Simulation summary

CaCo2SiGe (I4mm), Zn_{Si}, 1-in-5 replacement | MACE-MPA-0 (machine-learned potential) | substitution energy: 1.59 eV
Sc2SnN, (11-20)-cut slab, thickness ≈ 10 Å, indices referred to the ordered cell, Lu substituted for the outermost Sc | r2SCAN | density of states within about 0.2 eV of the Fermi level: 0.456 states/eV per atom